cyclo[C(CHCH)CCCHCH]* + O* → cyclo[C(CHC)CCCHCH]* + OH* on Ru(101̄5) / RPBE//rev-vdW-DF2 (remark: not checked against measurements) / reaction energy for separately adsorbed reactants and products 0.01 eV
hydroxylated α-cristobalite SiO₂(101) with 4.9 single silanols per nm², reaction O-Zr(C5H5)(NMe2)2* → O-ZrH(C5H5)(NMe2)* + MeN=CH2 (β-hydride elimination; following O-H* + ZrCp(NMe2)3 → O-Zr(C5H5)(NMe2)2* + HNMe2; the grafted Zr is bonded to one O of the surface), 1.63 nm² cell / HSE06-D3(BJ)//r²SCAN+rVV10 (remark: not checked against measurements) / net reaction energy to the desorbed, separated products 2.40 eV / ΔE_r at the best site identified, products at infinite separation 2.30 eV / energy of reaction to the adsorbed products (desorption not included) 1.68 eV / desorption energy E_des (gaseous product) 0.73 eV
*WO₂Cl → *WOCl + *O on t-WSi₂(112) (tetragonal phase, Si-terminated) / r²SCAN+rVV10//rev-vdW-DF2 (remark: this method puts whole depositions too far uphill; the surface itself rearranges) / reaction energy for separately adsorbed reactants and products -0.05 eV
the reaction SiCl* → Cl* + Si* on Si-terminated C49-TiSi2(021) (axes a < c < b) / r²SCAN+rVV10//rev-vdW-DF2 (remark: not checked against measurements) / reaction energy for separately adsorbed reactants and products -0.22 eV
reaction Ti(NH3)(Cp)* → Ti(NH3)* + (Cp)* on N/Ti-terminated TiN(100) / rev-vdW-DF2 (remark: this method puts whole depositions too far uphill) / reaction energy for separately adsorbed reactants and products 1.67 eV
(2×1)-reconstructed Si(100) surface with each dimer atom capped by a single F, etch step (*Si)CF3 + HF(g) → *SiF + CHF3(g) (HF breaking the last C-Si back bond; once the site has reacted with 2 F2; C in place of the reacting Si atom), 1.18 nm² cell / RPBE//r²SCAN+rVV10 (remark: not checked against measurements; may include the relief of strain in an etched pit) / reaction energy ΔE_r (free reactants → free products) -1.96 eV / final-state energy relative to the separated reactants (products still adsorbed) -1.74 eV / desorption energy E_des of the volatile product -0.22 eV
Ge(100)-(2×1), with one Cl on each dimer atom, etch step (*Ge)2(*GeCl)GeCl + H(g) → (*Ge)2GeHCl + *GeCl• (H• breaking the Ge-Ge dimer bond), 1.28 nm² cell / RPBE//r²SCAN+rVV10 (remark: not checked against measurements) / reaction energy from the separated reactants to the product -1.15 eV
BHOC(CH₃)(CHC(CH₃)(O))(ads) → BOC(CH₃)(CHC(CH₃)(O))(ads) + H(ads) on Rh(111) / optB88-vdW//rev-vdW-DF2 (remark: not checked against measurements) / reaction energy for separately adsorbed reactants and products -0.20 eV
dissociation of adsorbed SiHI into SiI* and H* on Si-terminated NbSi₂(101̄2) / rev-vdW-DF2 (remark: not checked against measurements; a pose with a barely broken bond is lower) / reaction energy for separately adsorbed reactants and products -0.45 eV
CCHCHCCHC* → CCHCHC* + CHC* on Co(0001) / rev-vdW-DF2 (remark: not checked against measurements) / reaction energy for separately adsorbed reactants and products 0.03 eV
dissociation of adsorbed AlCl₃ into AlCl₂* and Cl* on Al-terminated Al₃Ti(110) / optB88-vdW//rev-vdW-DF2 (remark: this method puts whole depositions too far uphill) / reaction energy for separately adsorbed reactants and products 0.22 eV
amorphous carbon-doped silicon oxide (SiCOH) with a methyl/Si molar ratio of one third (represented by Si₃₀C₁₀O₅₅H₃₀), reaction Si-O + H2 → Si-H + H-O of one molecule with one Si-O bond, at one 1.6 Å bond picked as typical, with the attacked Si bonded to 4 O, and the leaving O to 2 Si at an angle of 164° to the bond / rev-vdW-DF2 on r²SCAN+rVV10 geometries (remark: the same calculation in r2SCAN+rVV10 missed its lab check on reaction energies; the glass is a bond-switching model) / reaction energy ΔE referenced to the isolated molecule and the bare glass, negative if favorable 1.23 eV
bond scission of adsorbed MoO(CH₂CHCH₂) that gives Mo(CH₂CHCH₂)* and O* on molybdenum (110) / RPBE//rev-vdW-DF2 (remark: this method puts whole depositions too far uphill) / reaction energy for separately adsorbed reactants and products 0.20 eV
reaction tmm* → CH2C(CH)CH2* + H* on N-terminated ε-TaN(10-11), tmm: trimethylenemethane / optB88-vdW//rev-vdW-DF2 (remark: not checked against measurements) / reaction energy for separately adsorbed reactants and products -0.26 eV
amorphous MoO₃ with 4.1 OH/nm² (model of the native oxide on Mo), reaction [C4H9S]* + Hf(NMe2)4 → NMe2* + [C4H9S]Hf(NMe2)3 (Hf(NMe2)4 = tetrakis(dimethylamido)hafnium) at a full inhibitor layer of butanethiol (bound by BuSH + OH* → C4H9S* + H2O; 4.1 per nm²), less one molecule per cell,, 1.46 nm² cell / rev-vdW-DF2//r²SCAN+rVV10 (remark: not checked against measurements; one patch of a glass that a learned potential made) / net reaction energy with reactants and products at infinite separation 0.81 eV
dissociation of adsorbed cyclo[C(CH₂)CHCHCHCH] into cyclo[C(CH₂)CCHCHCH]* and H* on Pt(111) / rev-vdW-DF2 (remark: not checked against measurements) / reaction energy for separately adsorbed reactants and products 0.83 eV